DFT results

triclinic Mg2InMoO6 [#1]
functional: r2SCAN+U
elastic constant (C24): -8.0 GPa
elastic constant (C25): 0.7 GPa
elastic constant (C26): -1.6 GPa
elastic constant (C34): -0.3 GPa
elastic constant (C35): -5.9 GPa
elastic constant (C36): 0.9 GPa

monoclinic NaEr(PO4)F [#12]
functional: r2SCAN
elastic constant (C44): 51.8 GPa
elastic constant (C55): 79.9 GPa
elastic constant (C66): 32.9 GPa
elastic constant (C15): 8.0 GPa
elastic constant (C25): -15.2 GPa
elastic constant (C35): 6.3 GPa

tetragonal Ni5CuAl2 [#139]
functional: r2SCAN
elastic constant (C11): 346 GPa
elastic constant (C12): 74.3 GPa
elastic constant (C13): 169 GPa
elastic constant (C33): 252 GPa
elastic constant (C44): 148 GPa
elastic constant (C66): 60.6 GPa

hexagonal Sr7Ge3 [#186]
functional: r2SCAN
elastic constant (C11): 43.0 GPa
elastic constant (C12): 23.3 GPa
elastic constant (C13): 15.3 GPa
elastic constant (C33): 26.8 GPa
elastic constant (C44): 16.2 GPa

triclinic C13H9CdN5S5 [#2]
functional: r2SCAN+rVV10
elastic constant (C11): 10.5 GPa
elastic constant (C12): 11.7 GPa
elastic constant (C13): 8.1 GPa
elastic constant (C22): 24.8 GPa
elastic constant (C23): 9.1 GPa
elastic constant (C33): 21.3 GPa

orthorhombic Ta3NbMo8 [#71]
functional: r2SCAN
elastic constant (C11): 391 GPa
elastic constant (C12): 207 GPa
elastic constant (C13): 156 GPa
elastic constant (C22): 394 GPa
elastic constant (C23): 156 GPa
elastic constant (C33): 427 GPa

monoclinic Na2Sb2(C2O4)F6 [#15]
functional: r2SCAN
elastic constant (C44): 11.9 GPa
elastic constant (C55): 16.2 GPa
elastic constant (C66): 22.6 GPa
elastic constant (C15): -14.9 GPa
elastic constant (C25): -10.9 GPa
elastic constant (C35): 1.5 GPa

CaLaMgAl2Si3O12(OH) [P21/m]
functional: r2SCAN
elastic constant (C11): 250 GPa
elastic constant (C12): 87.4 GPa
elastic constant (C13): 69.9 GPa
elastic constant (C22): 261 GPa
elastic constant (C23): 75.3 GPa
elastic constant (C33): 262 GPa